Calculated properties

We ran PET-OMat-S (machine-learned potential) on Nb3Ru4Pt (I4/mmm) and found that its elastic constant C11 is 366.7 GPa, its elastic constant C12 is 123.1 GPa, its elastic constant C13 is 195.1 GPa, its elastic constant C33 is 275.9 GPa and its elastic constant C44 is 99.24 GPa.
When SrGeBr6 (R-3m) is calculated with PET-MAD-S 1.6 (machine-learned potential), the elastic constant C11 is 8.57 GPa, the elastic constant C12 is 3.73 GPa, the elastic constant C13 is 9.08 GPa, the elastic constant C33 is 53.33 GPa and the elastic constant C44 is 6.08 GPa.
When Ti3Hf3CN2 (P31m) is calculated with PBEsol (remark: doubtful: the cell is unstable against strain in DFT), the elastic constant C11 is 326.4 GPa, the elastic constant C12 is 48.27 GPa, the elastic constant C13 is 87.50 GPa, the elastic constant C33 is 320.4 GPa and the elastic constant C44 is -18.47 GPa.
When LiCrTe2 (R-3m) is calculated with PET-OMat-S (machine-learned potential) (remark: doubtful: the cell is unstable against strain in DFT), the elastic constant C11 is 54.41 GPa, the elastic constant C12 is 17.17 GPa, the elastic constant C13 is 20.64 GPa, the elastic constant C33 is 101.0 GPa and the elastic constant C44 is -6.09 GPa.
When the Ag-Cu-Al compound AgCu2Al3 (P-3m1) is calculated with MACE-MPA-0 (machine-learned potential), the elastic constant C11 is 112.2 GPa, the elastic constant C12 is 96.69 GPa, the elastic constant C13 is 67.34 GPa, the elastic constant C33 is 123.3 GPa and the elastic constant C44 is -9.29 GPa.
When ordered W0.5Mo0.5N (P-6m2) (with the lattice vectors of NbMoN2) is calculated with PET-OMat-S (machine-learned potential) (remark: doubtful: the result may have an error that comes from the set-up or the analysis), the elastic constant C11 is 470.8 GPa, the elastic constant C12 is 155.2 GPa, the elastic constant C13 is 228.3 GPa and the elastic constant C33 is 526.3 GPa.
We ran SevenNet-0 (machine-learned potential) on BiAg2LaO2Se2 (P4mm) and found that its elastic constant C11 is 110.4 GPa, its elastic constant C12 is 57.45 GPa, its elastic constant C13 is 44.34 GPa, its elastic constant C33 is 73.09 GPa and its elastic constant C44 is -10.56 GPa.
When V6MnRu (P4/mmm) is calculated with SevenNet-0 (machine-learned potential), the elastic constant C11 is 190.6 GPa, the elastic constant C12 is 219.4 GPa, the elastic constant C13 is 191.9 GPa, the elastic constant C33 is 260.3 GPa and the elastic constant C44 is -13.60 GPa.
We ran PBEsol on ZrGe4SiN8 (I-4) (remark: doubtful: the cell is unstable against strain in DFT) and found that its elastic constant C11 is 111.5 GPa, its elastic constant C12 is 297.5 GPa, its elastic constant C13 is 147.4 GPa, its elastic constant C33 is 221.1 GPa and its elastic constant C44 is 91.65 GPa.
When lead indium aluminum fluoride (PbInAlF6) (P312) is calculated with PET-MAD-S 1.6 (machine-learned potential) (remark: doubtful: the cell is unstable against strain in DFT), the elastic constant C11 is 57.46 GPa, the elastic constant C12 is 76.74 GPa, the elastic constant C13 is 19.16 GPa, the elastic constant C33 is 24.90 GPa and the elastic constant C44 is 7.19 GPa.
We ran PET-OMat-S (machine-learned potential) on iron nickel zinc phosphide (Fe2NiZnP) (P4/mmm) (remark: not the ground state) and found that its elastic constant C11 is 272.6 GPa, its elastic constant C12 is -2.15 GPa, its elastic constant C13 is 24.36 GPa, its elastic constant C33 is 312.1 GPa and its elastic constant C44 is -0.27 GPa.
When the Ni-Ga compound Ni7Ga (I4/mmm) (with the lattice vectors of Fe7Ga) is calculated with MACE-MPA-0 (machine-learned potential), the elastic constant C11 is 216.9 GPa, the elastic constant C12 is 8.86 GPa, the elastic constant C13 is 132.2 GPa, the elastic constant C33 is 91.45 GPa and the elastic constant C44 is 99.64 GPa.
We ran PET-MAD-S 1.6 (machine-learned potential) on cesium technetium bromide (CsTcBr6) (R-3m) and found that its elastic constant C11 is 21.87 GPa, its elastic constant C12 is 11.80 GPa, its elastic constant C13 is 6.65 GPa, its elastic constant C33 is 28.26 GPa and its elastic constant C44 is -1.98 GPa.
When the Co-Au-In compound Co7AuIn4 (P-6m2) is calculated with PET-OMat-S (machine-learned potential), the elastic constant C11 is 136.3 GPa, the elastic constant C12 is 176.8 GPa, the elastic constant C13 is 41.43 GPa, the elastic constant C33 is 214.6 GPa and the elastic constant C44 is 8.56 GPa.
We ran SevenNet-0 (machine-learned potential) on platinum germanide (Pt2Ge3) (P-3m1) (remark: doubtful: the cell is unstable against strain in DFT) and found that its elastic constant C11 is 136.2 GPa, its elastic constant C12 is 136.5 GPa, its elastic constant C13 is 109.5 GPa, its elastic constant C33 is 153.4 GPa and its elastic constant C44 is 17.76 GPa.
We ran r2SCAN on the Au-Pb-Ga compound Au2PbGa2 (P63/mmc) and found that its elastic constant C11 is 95.60 GPa, its elastic constant C12 is 66.97 GPa, its elastic constant C13 is 61.59 GPa, its elastic constant C33 is 101.7 GPa and its elastic constant C44 is 15.17 GPa.